Calculated properties

Q: What does r2SCAN meta-GGA give for a germanium-for-indium substitution (site 1 of 2) in Pt12PdIn3 [P4/mmm] (1 of 6 replaced)?
A: The density of states within about 0.4 eV of the Fermi level is 0.782 states/eV per atom.

Task: estimate the r2SCAN meta-GGA result for a zinc-for-germanium substitution (9-fold site) in Sr2Au2Ge3 [P21/m] (1 of 12 replaced).
Answer: lattice constant a 4.633 Å, lattice constant b 7.187 Å, lattice constant c 9.930 Å, mean distance from the doped site to its 9 nearest neighbours 2.928 Å and change in volume per atom -0.248 %

Q: What does HSEsol give for a neutral La vacancy in La3Rh2AgIn3 [P31m] (27-atom cell)?
A: The density of states within about 0.4 eV of the Fermi level is 0.521 states/eV per atom.

Q: What does r2SCAN-L give for Ba4AuAg2 [C2/m]?
A: The calculated band gap is 0.00 eV.

Q: What does HSE06 hybrid DFT give for ZrWCoSi2 [I-4m2]?
A: The calculated band gap is 0.00 eV.

Q: What does HSE06 hybrid DFT give for a zinc-for-gold substitution (next to 6 Bi and 2 Cu) in Au2Cu4Sn3Bi3 [P3m1] (1 of 6 replaced)?
A: The density of states within about 0.4 eV of the Fermi level is 0.361 states/eV per atom.

Q: What does r2SCAN meta-GGA give for a copper-for-silicon substitution in thortveitite-type Y2Si2O7 (1 of 6 replaced)?
A: The net spin moment of the cell is 3 μB and the largest spin moment on one atom is 1.134 μB.

Task: estimate the r2SCAN-L result for Al2SnSe [I-42d].
Answer: formation energy -0.29 eV/atom